Computed values

Formula	System	Method	Remark	Change in the vacuum level from the unmodified surface, with potentials aligned deep in the slab [eV]
F-covered InP(110) at a coverage of 12.2 F atoms/nm², starting from the clean surface	1.47 nm² cell	r2SCAN+rVV10	a rebuilt layer, which a real surface needn't reach; this method missed its lab check on level shifts	0.82
Si(100)-(2×1), with one Cl on each dimer atom, after replacing 1.7 Cl per nm² by F	1.18 nm² cell	rev-vdW-DF2//r2SCAN+rVV10	r2SCAN+rVV10 missed its lab check on level shifts	0.11